Calculated properties

formula  symmetry  system  method  remark  result
Ti2Mo2C3  C2/m  +0.75% biaxial strain in the (001) plane  DFT-r2SCAN  -  average DOS within approximately ±0.2 eV of the Fermi level 0.372 states/eV per atom; strain energy E<sub>s</sub> 1.980 meV/atom; direction-averaged in-plane stress σ<sub>ip</sub> (positive for tension) 3.590 GPa
HfZr2Pt3Sn3  Amm2  on the lattice of HfZr2Pt3Zn3  DFT (LDA)  -  average DOS within approximately ±0.2 eV of the Fermi level 0.735 states/eV per atom
tetragonal InAuAg<sub>2</sub>  P4/mmm  -  DFT-PBEsol  -  average DOS within approximately ±0.2 eV of the Fermi level 0.285 states/eV per atom; Fermi velocity averaged over the Fermi surface 11.82 10⁵ m/s; arithmetic mean of the Voigt and Reuss shear moduli 24.83 GPa; E<sub>VRH</sub> 69.47 GPa; elastic stiffness constant C<sub>11</sub> 137.1 GPa; elastic stiffness constant C<sub>12</sub> 123.0 GPa
trigonal Re<sub>3</sub>S<sub>3</sub>Se<sub>2</sub>Te  P3m1  -  rVV10  -  average DOS within approximately ±0.2 eV of the Fermi level 0.911 states/eV per atom; spin polarisation in the vicinity of the Fermi level 15.08 %; largest on-site spin moment 0.465 μ_B
tetragonal ZnAu<sub>2</sub>Sc<sub>2</sub>In<sub>3</sub>  P-4m2  with the lattice vectors of Mg<sub>3</sub>Sc<sub>2</sub>Au<sub>2</sub>Zn  optB86b-vdW  -  average DOS within approximately ±0.2 eV of the Fermi level 0.480 states/eV per atom
hexagonal AuSrSb  P-6m2  -  DFT-r2SCAN  -  average DOS within approximately ±0.2 eV of the Fermi level 0.223 states/eV per atom; Fermi velocity averaged over the Fermi surface 4.312 10⁵ m/s
Ti2WIn  P4/mmm  -  WC  -  average DOS within approximately ±0.2 eV of the Fermi level 0.668 states/eV per atom; Fermi velocity averaged over the Fermi surface 3.328 10⁵ m/s
cubic Al<sub>2</sub>Pd  Fm-3m  +1.2% equibiaxial strain in (001)  DFT-r2SCAN  -  average DOS within approximately ±0.2 eV of the Fermi level 0.370 states/eV per atom; Fermi velocity averaged over the Fermi surface 11.01 10⁵ m/s; strain energy E<sub>s</sub> 2.410 meV/atom; direction-averaged in-plane stress σ<sub>ip</sub> (positive for tension) 1.834 GPa
tetragonal MoZrN  P4/nmm  under 4 GPa pressure  revTPSS  -  average DOS within approximately ±0.2 eV of the Fermi level 0.417 states/eV per atom
orthorhombic NiRuW<sub>2</sub>  Pmm2  -  DFT-r2SCAN  doubtful: the average over energy may be far from the value at the Fermi level itself, and can even change the other way  average DOS within approximately ±0.2 eV of the Fermi level 0.873 states/eV per atom
tetragonal InAg<sub>3</sub>Sb<sub>2</sub>  I4/mmm  -  DFT-PBEsol  doubtful  average DOS within approximately ±0.2 eV of the Fermi level 0.371 states/eV per atom
tetragonal GaIr<sub>2</sub>Hf  I4/mmm  -2.4% equibiaxial strain in (001)  TM  -  average DOS within approximately ±0.2 eV of the Fermi level 0.297 states/eV per atom; Fermi velocity averaged over the Fermi surface 7.783 10⁵ m/s